First-principles data

| Formula | System | Theory | Shortest Ir(adsorbate)–Ir(surface) bond length [Å] | Intramolecular Ir–F bond length of the adsorbed species [Å] |
|---|---|---|---|---|
| IrF on the (111) surface of iridium precovered with 3.9 nitrogen atoms per nm² | A = 1.03 nm² | rev-vdW-DF2 | 2.47 | 1.87 |